Q: What does DFT (PBEsol) give for the calcium magnesium sulfide CaMgS₂ in P4/mmm?
A: The calculated density is 2.657 g/cm^3 and the mean nearest-neighbour (NN) spacing is 2.718 angstrom.

Q: What does DFT (PBE) give for Zn3SSeTe in Imm2?
A: The calculated density is 4.968 g/cm^3, the mean nearest-neighbour (NN) spacing is 2.472 angstrom, the lattice parameter a is 4.103 angstrom, the unit cell dimension b is 4.104 angstrom, the c is 17.26 angstrom and the average distance from the Zn site to its 4 nearest neighbors is 2.509 angstrom.

Task: estimate the DFT (PBEsol) result for EuPdCdCu in F-43m.
Answer: calculated density 9.423 g/cm^3, mean nearest-neighbour (NN) spacing 2.918 angstrom, lattice parameter a 6.740 angstrom and average distance from the Cu site to its 8 nearest neighbors 2.918 angstrom

Q: What does DFT (PBE) give for SnZn₂GeO₆ in R3?
A: The calculated density is 6.235 g/cm^3, the mean nearest-neighbour (NN) spacing is 1.974 angstrom, the lattice parameter a is 5.227 angstrom, the c is 14.12 angstrom and the average distance from the Zn site to its 6 nearest neighbors is 2.196 angstrom.

Task: estimate the PBE+D3(BJ) result for Pt₂SSe₃ in P1.
Answer: calculated density 9.528 g/cm^3 and mean nearest-neighbour (NN) spacing 2.469 angstrom

Q: What does DFT (PBEsol) give for Sn₂CaCdCu₄S₈ in P4̄2m?
A: The calculated density is 4.409 g/cm^3, the mean nearest-neighbour (NN) spacing is 2.348 angstrom, the lattice parameter a is 5.644 angstrom, the c is 10.65 angstrom and the average distance from the Ca site to its 4 nearest neighbors is 2.657 angstrom.

Task: estimate the rVV10 result for SnSTe in P3m1.
Answer: calculated density 5.502 g/cm^3, mean nearest-neighbour (NN) spacing 2.821 angstrom, lattice parameter a 3.947 angstrom, c 24.91 angstrom and average first-shell bond length around the Sn site 2.796 angstrom

Q: What does DFT (PBE) give for Cr₃Co₃Bi₂ intermetallic in P6̄m2?
A: The calculated density is 10.17 g/cm^3, the mean nearest-neighbour (NN) spacing is 2.472 angstrom, the lattice parameter a is 5.777 angstrom, the c is 4.242 angstrom and the average distance from the Co site to its 6 nearest neighbors is 2.542 angstrom.